Simulation summary

compound, symmetry, case, theory, remark, result
MgSc7, P-6m2, -, PET-MAD-S 1.6 (machine-learned potential), -, transverse elastic wave velocity in the polycrystal 3.216 km/s; Θ_D (elastic) 363.9 K
InGaS2, P-6m2, -, HSE06 hybrid DFT, -, theoretical widest band gap in the vicinity of the Fermi level 1.916 eV; theoretical occupied-unoccupied gap 1.916 eV
SnSi2Ge3, Imm2, "(010) surface, 18.2 Å film, hydrogen-capped", GGA-PBEsol, -, electron affinity (EA) 3.70 eV
lacunar spinel V4GaS8, No. 216, "(001) facet, 4.9-Å-thick slab", GGA-PBE, -, highest spin moment of any atom 0.699 μ_B
monoclinic VW2Si6, No. 12, -, AM05, -, DOS within ~0.4 eV of E_F 0.275 states/eV per atom
trigonal MnPdTe2, No. 164, -, GGA-PBEsol, -, volume 21.0 Å³ per atom
rhombohedral InGaAsSb, No. 160, "(11-20) facet, 8.8-Å-thick slab", PW91, -, ionization potential (IP) 4.78 eV
orthorhombic BaSr4O5, No. 71, "(010) facet, 10.4-Å-thick slab", GGA-PBE, -, ionization potential (IP) 3.45 eV
cubic CoCuAl, No. 216, "(110) facet, 7.7-Å-thick slab", PET-OMat-S (machine-learned potential), -, specific surface energy 0.65 J m⁻²
half-Heusler TiPtGe, -, "Co substitutional on Pt, 1 of 8 replaced", revPBE, doubtful, total spin moment per cell 0.001 μ_B; highest spin moment of any atom 0.000 μ_B
Au3Zn (R2), -, "In substitutional on Au (site 3 of 3), doped with 8.33% indium", GGA-PBE, -, DOS within ~0.4 eV of E_F 0.289 states/eV per atom
orthorhombic Ga2AlN3, No. 36, "neutral vacant N site (site 3 of 3), 24-atom supercell, referenced to the pure elements", r2SCAN+rVV10, doubtful: it includes the strain energy of another functional's geometry, energy of formation 4.76 eV
tetragonal InAlSb2, No. 115, "neutral Sb-on-In antisite, 32 atoms/cell", GGA-PBEsol, -, average outward displacement of the defect's nearest neighbors 0.138 Å; greatest distance moved by any host atom 0.141 Å
tetragonal ScMo2Ga4, No. 139, "(101) facet, 8.2-Å-thick slab", MACE-MPA-0 (machine-learned potential), -, specific surface energy 1.40 J m⁻²
orthorhombic Al2In2P3As, No. 38, -, MACE-MPA-0 (machine-learned potential), -, ΔH_mix relative to In4P3As (Amm2) and Al4P3As (Amm2) 11.27 meV/atom
triclinic MgAl4, No. 2, "Pb substitutional on Mg, 1 of 7 replaced", GGA-PBEsol, -, DOS within ~0.4 eV of E_F 0.405 states/eV per atom
laitakarite (Bi4Se3), -, "S substitutional on Se (3-fold site), 1 of 12 replaced", PBE+D3(BJ), -, substitution energy -0.04 eV
monoclinic Ti5VC6, No. 12, -, GGA-PBEsol, -, volume 9.7 Å³ per atom
TaNbN2, Cmc21, -, vdW-DF-cx, doubtful: it includes the strain energy of another functional's geometry, formation energy from the elements -1.35 eV atom⁻¹
rhombohedral WS2, -, "freestanding sheet, thickness of 4 layers", PBE+D3(BJ), doubtful, electron affinity (EA) 3.86 eV
L12 YPt3, -, "neutral Pt-on-Y antisite, 32 atoms/cell", LAK, doubtful, DOS within ~0.4 eV of E_F 0.722 states/eV per atom
orthorhombic NaGeNO, No. 29, -, GGA-PBEsol, -, volume 13.2 Å³ per atom
monoclinic NbMo3As4, No. 6, "neutral vacant Mo site (site 3 of 3), biaxial ε_∥ = -1%, (001) plane in the ordered lattice's basis, cell size 32 atoms", GGA-PBEsol, -, DOS within ~0.4 eV of E_F 0.542 states/eV per atom
CdHgTe2, -, "(11-20) thin film, approximately 7 Å thick, {110} in cubic notation", GGA-PBE, -, a 8.103 Å; b 8.116 Å; mean nearest-neighbour distance 2.820 Å; thickness between the outermost atoms 5.104 Å